Calculated properties

CaNbO₄ (P2₁/c), (100)-oriented surface | r²SCAN (remark: perhaps lowered by a distortion) | surface energy: 1.10 J/m²
cubic strontium fluoride (Fm3̄m) | AFQMC on cohesion (with the RPA's size correction) | cohesive energy by AFQMC: 5.37 eV per atom | share of the cohesive energy that comes from correlation: 23.6 % [lab value: cohesive energy = 367.1 kcal/mol]
K2PtCl6-type rubidium hexachlorotellurate | AFQMC on cohesion (with the RPA's size correction) | cohesive energy by AFQMC: 2.80 eV per atom | share of the cohesive energy that comes from correlation: 45.4 %
Sc₂Au (Pnma), (112)-oriented surface | r²SCAN | work function: 3.64 eV
K2NaVOF5 (I4mm) | derived from the RPA on the spins' coupling (on r2SCAN+U's orbitals) (remark: too small to rank the orders) | lead of the best antiparallel order over parallel spins by the RPA: 0.1 meV per magnetic atom
Ag₂Ga₂SeS₃ (C2) | HSE06 | volume: 22.6 Å³ per atom
ScSbS₃ (P2₁/m) | r2SCAN+rVV10 | shear modulus: 19 GPa | Young's modulus: 49 GPa
Nb₅Pd₄P₄ (I4/m) | r²SCAN | energy of formation: -0.82 eV per atom